First-principles data

Calculations on cubic VO₂ [Fm3̄m] (with the lattice vectors of CrO₂) with GGA-PBEsol yield a min. optical phonon freq. at Γ (imag. as negative) of 98.72 cm⁻¹. Calculations on orthorhombic Fe₃PtB₂ [Fmm2] with GGA-PBEsol yield a min. optical phonon freq. at Γ (imag. as negative) of 47.07 cm⁻¹. Calculations on orthorhombic In₂Ga₄PAs₅ [Pmm2] (-1.2% [001] uniaxial strain) with HSE06 hybrid DFT yield a min. optical phonon freq. at Γ (imag. as negative) of 52.72 cm⁻¹. With r2SCAN meta-GGA, we obtain for InAu2Bi [Pm] (at 8 GPa) a min. optical phonon freq. at Γ (imag. as negative) of 27.48 cm⁻¹. Calculations on trigonal MgScCu₂Ga₂ [P3̄m1] with PET-OMAD-S (machine-learned potential) yield a min. optical phonon freq. at Γ (imag. as negative) of 60.12 cm⁻¹. With GGA-PBEsol, we obtain for Ag4Cd2InGa [Cmmm] a min. optical phonon freq. at Γ (imag. as negative) of 22.58 cm⁻¹. With HISS, we obtain for tetragonal WIr₂Cu [I4/mmm] a min. optical phonon freq. at Γ (imag. as negative) of 132.9 cm⁻¹. Calculations on Ga3AlAs2Sb2 [P3m1] (-1% biaxial strain in the (11-20) plane) with GGA-PBEsol yield a min. optical phonon freq. at Γ (imag. as negative) of 33.81 cm⁻¹. With r2SCAN+D4, we obtain for tetragonal Rb₂Ca₂SbBi [P4mm] (+3% [100] uniaxial strain) a min. optical phonon freq. at Γ (imag. as negative) of 41.14 cm⁻¹, an ε_∞ (isotropic average) of 5.776 and a long-wavelength refractive index n_∞ averaged over polarisation directions of 2.403. With HSE06 hybrid DFT, we obtain for monoclinic Ca₂MgN₂ [C2/m] ((001) in-plane biaxial strain of +1%) a min. optical phonon freq. at Γ (imag. as negative) of 137.6 cm⁻¹. With GGA-PBEsol, we obtain for cubic Cu₃PS₄ [P4̄3m] a min. optical phonon freq. at Γ (imag. as negative) of 73.87 cm⁻¹. Calculations on tetragonal TaVPd₂ [P4mm] with r2SCAN meta-GGA yield a min. optical phonon freq. at Γ (imag. as negative) of 129.8 cm⁻¹. With r2SCAN+D3(BJ), we obtain for rhombohedral P [R3̄m] a min. optical phonon freq. at Γ (imag. as negative) of 26.35 cm⁻¹. With SevenNet-0 (machine-learned potential), we obtain for SrNiGeN [P4/nmm] a min. optical phonon freq. at Γ (imag. as negative) of 70.84 cm⁻¹. Calculations on Ta2C [P-31m] with SG4 yield a min. optical phonon freq. at Γ (imag. as negative) of 116.3 cm⁻¹. Calculations on orthorhombic TaVMo₂ [Cmmm] with GGA-PBEsol yield a min. optical phonon freq. at Γ (imag. as negative) of 104.5 cm⁻¹, an e-ph coupling constant of 0.347 and an electronic mean free path ℓ at 300 K of 10.47 nm. With r2SCAN meta-GGA, we obtain for tetragonal MnCuAl [P4/nmm] a min. optical phonon freq. at Γ (imag. as negative) of 145.0 cm⁻¹. With optB86b-vdW, we obtain for tetragonal SrMg₂H₆ [P4/mmm] (pressurized to 16 GPa) a min. optical phonon freq. at Γ (imag. as negative) of -375.5 cm⁻¹. Calculations on D022 NbAl₃ [I4/mmm] ((110) in-plane biaxial strain of -2.4%) with DFT-LDA yield a min. optical phonon freq. at Γ (imag. as negative) of 187.4 cm⁻¹. With DFT-LDA, we obtain for tetragonal BiAlO₂S [P4mm] a min. optical phonon freq. at Γ (imag. as negative) of 133.8 cm⁻¹. Calculations on Mg6NPSb2 [Fm-3m] with GGA-PBEsol yield a min. optical phonon freq. at Γ (imag. as negative) of -76.01 cm⁻¹ and a birefringence (n_e − n_o) of 0.000. With rigid-ion Morse (force field), we obtain for rhombohedral MnSiO₃ [R3̄] a min. optical phonon freq. at Γ (imag. as negative) of 161.8 cm⁻¹. With GGA-PBEsol, we obtain for Co4Rh [I4/m] (+2% biaxial strain in the (001) plane) a min. optical phonon freq. at Γ (imag. as negative) of 160.7 cm⁻¹. With GGA-PBEsol, we obtain for tetragonal Ti₃Fe₂Zn [P4/mmm] a min. optical phonon freq. at Γ (imag. as negative) of 91.56 cm⁻¹. Calculations on monoclinic Ga₂SnTe₄ [C2/m] with r2SCAN meta-GGA (remark: doubtful: this method may have relaxed the cell to another structure than the given one) yield a min. optical phonon freq. at Γ (imag. as negative) of 28.12 cm⁻¹. Calculations on tetragonal CdCuO₂ [I4̄2d] with r2SCAN meta-GGA yield a min. optical phonon freq. at Γ (imag. as negative) of -104.9 cm⁻¹. Calculations on rhombohedral SnCd₃SSe₃ [R3m] with SevenNet-l3i5 (machine-learned potential) yield a min. optical phonon freq. at Γ (imag. as negative) of 17.17 cm⁻¹. Calculations on orthorhombic TaSi [Pnma] (-0.5% [001] uniaxial strain) with r2SCAN meta-GGA yield a min. optical phonon freq. at Γ (imag. as negative) of 102.2 cm⁻¹. With GGA-PBEsol, we obtain for trigonal Fe₂Co [P3̄m1] a min. optical phonon freq. at Γ (imag. as negative) of 210.6 cm⁻¹. Calculations on hexagonal Zr₂Ga [P6₃/mmc] with GGA-PBEsol yield a min. optical phonon freq. at Γ (imag. as negative) of 98.57 cm⁻¹, a phonon contribution to the basal-plane electrical resistivity at 300 K of 74.81 μΩ·cm, a c-axis ρ_e-ph at 300 K of 34.41 μΩ·cm, an e-ph coupling constant of 0.768 and an electronic mean free path ℓ at 300 K of 2.242 nm. With HSE06 hybrid DFT, we obtain for monoclinic ZnTeO₄ [P2/c] (pressurized to 8 GPa) a min. optical phonon freq. at Γ (imag. as negative) of 131.0 cm⁻¹. With r2SCAN meta-GGA, we obtain for rhombohedral In₃ScO₆ [R3̄] a min. optical phonon freq. at Γ (imag. as negative) of 93.92 cm⁻¹, an ε_∞ (isotropic average) of 4.303, a long-wavelength refractive index n_∞ averaged over polarisation directions of 2.075 and a birefringence (n_e − n_o) of -0.032.